When a single Co adatom on Al(111) with Cu in a quarter of its top layer is calculated with r2SCAN+rVV10 (remark: a lower site may have been missed; the adatom is metastable, as it's lower once it enters or rearranges the surface; functionals disagree on its spin; the added element's arrangement is assumed), the d(ad–Al), shortest, most stable site is 2.39 angstrom, the vertical adatom height in the most favourable adsorption site, referenced to the clean surface's outermost atom is 1.76 angstrom and the abs(ms) of the adatom from Hirshfeld partitioning, lowest-energy adsorption site is 1.91 Bohr magnetons.